DFT results

We ran r2SCAN+rVV10 on Na$_2$SrPaS$_4$ (I$\bar{4}$m2) and found that its sizes of spin moments (with spin-orbit coupling, Pa) is 0.81 μB.